Relaxed structures from a DFT study of the reaction H2 → H* + H* (dissociative adsorption) on bare AlN(10-10)

They can include metastable forms and reference structures, such as a clean host or a free molecule. Learned potentials proposed many of the starting structures, and made any amorphous part.

A slab (Al48H2N48), relaxed in r2SCAN+rVV10 with the first 48 atoms held:
98
Lattice="10.556 0 0 -4.6852 8.7729 0 0 0 22.5" pbc="T T F"
N 8.3 0.931 6.001
N 0.482 2.393 6
N 3.22 3.856 6
N 5.958 5.318 6
N -1.861 6.78 6
N 0.877 8.242 6
Al 1.306 0.851 6.201
Al 4.044 2.313 6.201
Al 6.782 3.775 6.202
Al -1.037 5.237 6.201
Al 1.701 6.699 6.201
Al 4.439 8.161 6.201
Al 6.656 0.716 6.763
N 3.024 0.928 6.84
Al -1.162 2.178 6.763
N 5.762 2.39 6.84
Al 1.576 3.64 6.763
N -2.057 3.853 6.84
Al 4.313 5.102 6.763
N 0.681 5.315 6.84
Al -3.505 6.564 6.763
N 3.419 6.777 6.84
Al -0.767 8.026 6.763
N -4.399 8.239 6.84
N 6.92 0.221 8.64
N -0.898 1.683 8.64
N 1.84 3.146 8.64
N 4.577 4.608 8.64
N -3.241 6.07 8.64
N -0.503 7.532 8.64
Al -0.009 0.019 8.68
Al 2.728 1.482 8.68
Al 5.466 2.944 8.681
Al -2.352 4.406 8.681
Al 0.386 5.868 8.68
Al 3.124 7.33 8.68
Al 5.277 0.003 9.512
N 1.644 0.218 9.535
Al 8.015 1.465 9.512
N 4.381 1.68 9.535
Al 0.197 2.927 9.512
N 7.119 3.143 9.536
Al 2.934 4.389 9.512
N -0.699 4.605 9.535
Al 5.673 5.851 9.512
N 2.039 6.067 9.535
Al -2.146 7.314 9.512
N 4.777 7.529 9.535
Al 1.369 0.733 11.346
N 8.287 0.949 11.324
Al 4.106 2.195 11.346
N 0.472 2.411 11.323
Al 6.844 3.657 11.347
N 3.21 3.873 11.322
Al -0.975 5.122 11.345
N 5.948 5.335 11.323
Al 1.762 6.584 11.343
N -1.868 6.8 11.324
Al 4.5 8.046 11.345
N 0.867 8.26 11.321
Al 6.632 0.749 12.183
N 3.01 0.954 12.218
Al -1.182 2.212 12.174
N 5.748 2.416 12.218
Al 1.559 3.672 12.175
N -2.069 3.877 12.218
Al 4.296 5.134 12.175
N 0.671 5.337 12.216
Al -3.522 6.6 12.174
N 3.406 6.798 12.216
Al -0.782 8.065 12.183
N -4.413 8.262 12.218
N 6.929 0.198 14.014
N -0.886 1.66 14.014
N 1.854 3.126 14.017
N 4.585 4.585 14.017
N -3.229 6.047 14.014
N -0.488 7.511 14.014
Al 2.755 1.448 14.097
Al 5.479 2.903 14.097
Al -2.335 4.372 14.095
Al 0.398 5.835 14.083
Al 3.144 7.301 14.083
Al -4.676 8.759 14.095
Al 7.95 1.582 14.646
Al -2.207 7.433 14.646
Al 5.223 0.104 14.715
Al 0.135 3.044 14.651
Al 2.869 4.512 14.655
Al 5.61 5.968 14.651
N 1.654 0.202 14.858
N 4.393 1.658 14.866
N 7.127 3.125 14.857
N -0.688 4.588 14.859
N 2.043 6.06 14.869
N 4.785 7.51 14.858
H 1.21 7.621 16.315
H 0.882 8.235 16.653

A slab (Al48H2N48), relaxed in r2SCAN+rVV10 with the first 48 atoms held:
98
Lattice="10.556 0 0 -4.6852 8.7729 0 0 0 22.5" pbc="T T F"
N 8.3 0.931 6.001
N 0.482 2.393 6
N 3.22 3.856 6
N 5.958 5.318 6
N -1.861 6.78 6
N 0.877 8.242 6
Al 1.306 0.851 6.201
Al 4.044 2.313 6.201
Al 6.782 3.775 6.202
Al -1.037 5.237 6.201
Al 1.701 6.699 6.201
Al 4.439 8.161 6.201
Al 6.656 0.716 6.763
N 3.024 0.928 6.84
Al -1.162 2.178 6.763
N 5.762 2.39 6.84
Al 1.576 3.64 6.763
N -2.057 3.852 6.84
Al 4.313 5.102 6.763
N 0.681 5.315 6.84
Al -3.505 6.564 6.763
N 3.419 6.777 6.84
Al -0.767 8.026 6.763
N -4.399 8.239 6.84
N 6.92 0.221 8.64
N -0.898 1.683 8.64
N 1.84 3.146 8.64
N 4.577 4.608 8.64
N -3.241 6.07 8.64
N -0.503 7.532 8.64
Al -0.01 0.019 8.68
Al 2.728 1.482 8.68
Al 5.466 2.944 8.681
Al -2.352 4.406 8.681
Al 0.386 5.868 8.68
Al 3.124 7.33 8.68
Al 5.277 0.003 9.512
N 1.644 0.218 9.535
Al 8.015 1.465 9.512
N 4.381 1.68 9.535
Al 0.197 2.927 9.512
N 7.119 3.143 9.536
Al 2.934 4.389 9.512
N -0.699 4.605 9.535
Al 5.673 5.851 9.512
N 2.038 6.067 9.535
Al -2.146 7.314 9.512
N 4.776 7.529 9.535
Al 1.369 0.733 11.346
N 8.287 0.949 11.324
Al 4.106 2.195 11.346
N 0.472 2.411 11.323
Al 6.844 3.657 11.347
N 3.21 3.873 11.322
Al -0.975 5.122 11.345
N 5.948 5.336 11.323
Al 1.762 6.584 11.343
N -1.868 6.8 11.324
Al 4.5 8.046 11.345
N 0.868 8.26 11.321
Al 6.632 0.749 12.183
N 3.01 0.954 12.218
Al -1.182 2.212 12.174
N 5.747 2.416 12.218
Al 1.558 3.672 12.175
N -2.068 3.877 12.218
Al 4.296 5.134 12.175
N 0.671 5.337 12.217
Al -3.523 6.6 12.174
N 3.406 6.798 12.216
Al -0.782 8.065 12.183
N -4.413 8.262 12.218
N 6.929 0.198 14.014
N -0.886 1.66 14.014
N 1.854 3.126 14.017
N 4.585 4.585 14.017
N -3.229 6.047 14.014
N -0.489 7.512 14.014
Al 2.755 1.448 14.097
Al 5.479 2.903 14.097
Al -2.335 4.373 14.095
Al 0.398 5.835 14.084
Al 3.144 7.302 14.083
Al -4.677 8.759 14.095
Al 7.95 1.582 14.646
Al -2.207 7.433 14.646
Al 5.223 0.104 14.715
Al 0.135 3.044 14.651
Al 2.869 4.512 14.655
Al 5.61 5.968 14.651
N 1.653 0.202 14.857
N 4.393 1.658 14.866
N 7.127 3.125 14.857
N -0.688 4.588 14.859
N 2.043 6.06 14.869
N 4.784 7.511 14.858
H 1.207 7.624 16.319
H 0.878 8.239 16.653

A slab (Al48H2N48), relaxed in r2SCAN+rVV10 with the first 48 atoms held:
98
Lattice="10.556 0 0 -4.6852 8.7729 0 0 0 22.5" pbc="T T F"
N 8.3 0.931 6.001
N 0.482 2.393 6
N 3.22 3.856 6
N 5.958 5.318 6
N -1.861 6.78 6
N 0.877 8.242 6
Al 1.306 0.851 6.201
Al 4.044 2.313 6.201
Al 6.782 3.775 6.202
Al -1.037 5.237 6.201
Al 1.701 6.699 6.201
Al 4.439 8.161 6.201
Al 6.656 0.716 6.763
N 3.024 0.928 6.84
Al -1.162 2.178 6.763
N 5.762 2.39 6.84
Al 1.576 3.64 6.763
N -2.057 3.852 6.84
Al 4.313 5.102 6.763
N 0.681 5.315 6.84
Al -3.505 6.564 6.763
N 3.419 6.777 6.84
Al -0.767 8.026 6.763
N -4.399 8.239 6.84
N 6.92 0.221 8.64
N -0.898 1.683 8.64
N 1.84 3.146 8.64
N 4.577 4.608 8.64
N -3.241 6.07 8.64
N -0.503 7.532 8.64
Al -0.01 0.019 8.68
Al 2.728 1.482 8.68
Al 5.466 2.944 8.681
Al -2.352 4.406 8.681
Al 0.386 5.868 8.68
Al 3.124 7.33 8.68
Al 5.277 0.003 9.512
N 1.644 0.218 9.535
Al 8.015 1.465 9.512
N 4.381 1.68 9.535
Al 0.197 2.927 9.512
N 7.119 3.143 9.536
Al 2.934 4.389 9.512
N -0.699 4.605 9.535
Al 5.673 5.851 9.512
N 2.038 6.067 9.535
Al -2.146 7.314 9.512
N 4.776 7.529 9.535
Al 1.371 0.731 11.345
N 8.281 0.953 11.326
Al 4.105 2.199 11.335
N 0.473 2.408 11.324
Al 6.845 3.654 11.345
N 3.209 3.875 11.324
Al -0.981 5.126 11.346
N 5.951 5.334 11.325
Al 1.76 6.587 11.344
N -1.868 6.806 11.325
Al 4.5 8.053 11.345
N 0.867 8.259 11.314
Al 6.627 0.729 12.205
N 3.024 0.955 12.22
Al 9.371 2.21 12.182
N 5.738 2.406 12.22
Al 1.549 3.682 12.169
N 8.482 3.876 12.221
Al 4.293 5.147 12.169
N 0.663 5.34 12.21
Al -3.518 6.602 12.181
N 3.408 6.805 12.21
Al -0.762 8.057 12.205
N -4.41 8.266 12.22
N 6.91 0.211 14.014
Al 2.713 1.426 14.041
N -0.886 1.661 14.023
Al 5.521 2.923 14.041
N 1.857 3.116 14.015
N 4.592 4.575 14.015
N -3.229 6.049 14.023
N -0.488 7.534 14.014
Al -2.335 4.373 14.101
Al 0.386 5.856 14.087
Al 3.133 7.324 14.086
Al -4.677 8.759 14.101
Al 2.857 4.535 14.611
Al 7.946 1.563 14.664
Al 0.132 3.049 14.653
Al 5.606 5.973 14.652
Al -2.19 7.428 14.662
N 2.042 6.062 14.818
N 1.659 0.201 14.865
N 4.392 1.658 14.857
N 7.126 3.118 14.862
N -0.689 4.59 14.851
N 4.782 7.513 14.85
Al 0.615 8.733 14.985
H 4.264 1.9 15.84
H 0.77 8.454 16.546
